First-principles data

According to DFT (PBEsol), Cs₂ZnSbH in P2₁/m has an elastic Debye temperature of 130.3 K. At the DFT (PBEsol) level, CuGa₂PSeS in C222₁ shows an energy of formation of -0.48 eV per atom. At the HSE12 level, the (110) surface plane of TaPdZn₂ in P4/mmm (4.1 Å thick) shows a calculated band gap of 0.00 eV. At the HSE06 hybrid DFT level, Pd₃Cu₂ in I4/mmm shows a density of states within about 0.4 eV of the Fermi level of 0.461 states/eV per atom. According to PET-MAD-S 1.6 (machine-learned potential), the (112̄0) surface plane of PtSeTe in P3m1 (9.9 Å thick) has a surface energy of 0.95 J/m². At the MACE-MPA-0 (machine-learned potential) level, a neutral H interstitial in ScHf3Ir12 in P4/mmm (32-atom cell, from the pure elements) shows a defect formation energy of 0.08 eV. According to rMS-RPBEl, the (101̄0) surface plane of Mg₅Bi in P6̄2m (4.8 Å thick) has a work function of 3.48 eV. According to r2SCAN+D3(BJ), the (112̄0) surface plane of ZrTiB₄ in P6/mmm (9.3 Å thick) has a work function of 4.21 eV. According to DFT (PBEsol), the (010) surface plane of CoSn₄ in Ccce (11.5 Å thick) has a surface energy of 0.60 J/m². According to r2SCAN meta-GGA, a Sn dopant on a Cr site (Sn(Cr)) in Cr₂InS₄ in I4₁/amd (substituted fraction x = 1/8) has a density of states within about 0.4 eV of the Fermi level of 0.352 states/eV per atom, a spin polarisation near the Fermi level of 68.67 %, a net spin moment of the cell of 23.18 μB and a largest spin moment on one atom of 3.267 μB. At the HSE06 hybrid DFT level, the (110) surface of Cs2TlRuF6 in Fm-3m (9.8 Å film) shows a largest spin moment on one atom of 0.741 μB. According to DFT (PBEsol), the (110) surface plane of La₂RhSn₄ in Amm2 (8.1 Å thick) has a work function of 3.61 eV. At the DFT (PBEsol) level, a neutral Mo vacancy in MoPtNi2 in I4/mmm (32-atom cell) shows a density of states within about 0.4 eV of the Fermi level of 0.877 states/eV per atom. At the OFR2 level, a neutral missing Sb atom (v(Sb)) in Hf₃Zr₃CoSb₂ in P6̄2m (27-atom cell, μi = μi(pure element)) (remark: doubtful: it includes the strain energy of another functional's geometry) shows a defect formation energy of 4.37 eV. At the r2SCAN meta-GGA level, the neutral C interstitial (Cᵢ) in Ti₃GeN in Cmcm (30-atom supercell) shows a density of states within about 0.4 eV of the Fermi level of 0.499 states/eV per atom. According to r2SCAN meta-GGA, Ti₂Pt₂Co₃Cu in Pm has an energy of formation of -0.45 eV per atom.